BaLaTi2O6 (P4/mmm) | PBEsol+DMFT | computed energy band gap: 0.00 eV
NbVN (P4/nmm) | BEEF-vdW | computed energy band gap: 0.00 eV
In3Al2As2Sb3 (Cm) | r²SCAN | computed energy band gap: 0.50 eV
In2B2PAs3 (Cm), +1.5% biaxial strain in the (010) plane | optB88-vdW | computed energy band gap: 0.00 eV
Bi2SbGaS6 (R3m), at 1.5 GPa | r²SCAN+D3(BJ) | computed energy band gap: 0.63 eV
C6H18AlCl3N2 (Pnma) | B1WC | computed energy band gap: 7.31 eV
Mo3Sb (Pm-3n), biaxially strained by +3% in the (001) plane | SCAN | computed energy band gap: 0.00 eV
BeCd2SSe2 (Imm2), same cell size and shape as BeZn2SSe2 | PBEsol+D3(BJ) | computed energy band gap: 1.57 eV
GeClF3 (Cmc21), at 3 GPa | TASK | computed energy band gap: 6.53 eV
Au5Zn4Sn (P4/mmm) | vdW-DF-cx | computed energy band gap: 0.00 eV
MgCu2SiS2TeSe (P1) | HSE06 | computed energy band gap: 2.08 eV
Cu6Ga (R-3m), same cell size and shape as Cu6Pb | r²SCAN | computed energy band gap: 0.00 eV